Simulation summary

[rev-vdW-DF2] Al/Ir-terminated IrAl(110) with an adlayer of C atoms, surface cell area 1.02 nm² (remark: the surface itself rearranges; at best metastable in rev-vdW-DF2; may be far too high, as forms that rebuild the surface were set aside): Φ(θ = 9.8 nm⁻²) = 5.21 eV, mean Bader charge per adsorbate at 9.8 per nm² = -1.26 e
[r2SCAN+rVV10] isolated Ag adatom on free-standing graphene containing a Stone-Wales defect, adatom at its adsorption site, supercell with 72 sheet atoms (remark: the atom heals the defect): work function of the face carrying the atom = 4.27 eV
[rev-vdW-DF2] SiF adsorbed on W(110), surface cell area 1.14 nm² (remark: the program warned about an electronic state): Φ(θ = 13.2 nm⁻²) = 6.44 eV, mean Bader charge per adsorbate at 13.2 per nm² = -0.09 e
[rev-vdW-DF2] C₂H₄ adlayer on the Si-terminated IrSi(011) surface (axes b < a < c), surface cell area 1.57 nm² (remark: a forced packing, past saturation): Φ(θ = 6.4 nm⁻²) = 4.10 eV, mean Bader charge per adsorbate at 6.4 per nm² = -0.65 e, Φ(θ = 7.6 nm⁻²) = 3.96 eV, mean Bader charge per adsorbate at 7.6 per nm² = -0.61 e
[rev-vdW-DF2] C/δ-Ni₂Si(100), Ni-terminated, axes b < a < c, surface cell area 1.05 nm²: Φ(θ = 1.0 nm⁻²) = 5.13 eV, mean Bader charge per adsorbate at 1.0 per nm² = -1.01 e
[DFT-PBEsol] Pt (Fm-3m), free-standing 0.78 nm thick (100) film, 4 atomic layers (remark: this method missed its lab check on elements' work functions): Φ = 5.77 eV
[PBEsol on rescaled r2SCAN geometries] cubic tantalum (Ta) (Im3̄m, No. 229), free-standing wire, 0.63 nm across and running along [110],, 8-atom repeat unit (remark: this method missed its lab check on elements' work functions): Φ = 3.85 eV
[PBEsol on rescaled r2SCAN geometries] cubic copper (Cu) (Fm3̄m, No. 225), free-standing wire, 0.92 nm across and running along [100],, 21-atom repeat unit (remark: this method missed its lab check on elements' work functions): Φ = 4.33 eV